Computed values

Within DFT-LDA, a (100) slab of zinc metasilicate (C2/m, monoclinic) (t_film = 11.8 Å) is found to have a conduction band minimum below the vacuum level of 5.22 eV.
Within GGA-PBEsol, a (0001) slab of phenacite-type trigermanium tetranitride (t_film = 4.6 Å) is found to have a conduction band minimum below the vacuum level of 5.67 eV.
A (11-20) slab of ordered Mg0.5Cd0.5Se (R3m, rhombohedral) (t_film = 6.4 Å) was studied in WC, where its conduction band minimum below the vacuum level equals 3.83 eV.
When SiO2 (amorphous) is measured, the electron affinity is 0.9 eV (300 K, approximate). Within GGA-PBEsol, the (110) surface of orthorhombic tridymite (SiO2) (C2221) (4.3 Å film) is found to have a conduction band minimum below the vacuum level of 2.89 eV.
Within GGA-PBE, a (100) slab of CsCNO (Pnma, orthorhombic) (t_film = 7.8 Å) is found to have a conduction band minimum below the vacuum level of 0.67 eV.
Within r2SCAN meta-GGA, a (001)-cut slab of caesium iodide (t ≈ 12 Å, outermost Cs atoms replaced with Rb) is found to have a conduction band minimum below the vacuum level of 1.50 eV.
Within PBE0, a (010) slab of SnSiGe (Cm, monoclinic) (6.3 Å slab, dangling bonds saturated with H) is found to have a conduction band minimum below the vacuum level of 2.69 eV.
Experimentally, TiO2 (anatase, I41/amd) has an electron affinity of 4.1 eV (conduction band minimum relative to vacuum). Within HSEsol, a (100) slab of anatase (titanium(IV) oxide) (t_film = 7.5 Å) is found to have a conduction band minimum below the vacuum level of 4.46 eV.
Within SCAN, a (11-20) slab of ordered SnS0.5Te0.5 (R-3m, rhombohedral) (t_film = 8.5 Å) is found to have a conduction band minimum below the vacuum level of 3.83 eV.
A (0001) slab of 4H-germanium (19.7 Å slab, dangling bonds saturated with H) was studied in GGA-PBE, where its conduction band minimum below the vacuum level equals 4.14 eV.
A (010) slab of InGaAl2P4 (Cm, monoclinic) (t_film = 6.0 Å) was studied in HSE06@PBE, where its conduction band minimum below the vacuum level equals 4.69 eV.
The (110) surface of tetragonal SiS2 (I-42d) (14.0 Å film) was studied in HSE06@PBE, where its conduction band minimum below the vacuum level equals 3.94 eV.